Crystal  System  Method  Remark  Result
bare wurtzite ZnO(10-10)  Hf atom (in Cl3Hf; bonded to 3 Cl, and to 2 O of the surface) of the adsorbed product of the step HfCl4 → HfCl3* + Cl*, coverage 0.75 per nm²  PBEsol ΔSCF on r²SCAN+rVV10 geometries  its lab check passed, but had no case like this; its calibration, in a metal, may not carry over; the product may have lower forms; less sure, as electrons probably drifted into a level that the hole pulls down; less sure for a transition metal in a compound  Hf 4f7/2 core-electron binding energy (CEBE) from the adsorbate-free substrate's vacuum level on a scale anchored to one measured line 22.20 eV
Σ3 (112)[11̄0] symmetric tilt CSL boundary in CsCl-type RhAl with Al substituted by Cu  solute concentration at the boundary of 1 atom/0.87 nm²  DFT-r2SCAN  not checked against measurements  Rice-Wang change in work of separation per solute atom, solute at its most stable site on either fracture surface (negative if embrittling) 0.51 eV; change in ideal work of separation per area, solute in its most stable free-surface site on either side 0.09 J/m2; E_seg^FS (substitutional in bulk RhAl → lowest-energy site on either fracture surface, negative = bound) 0.43 eV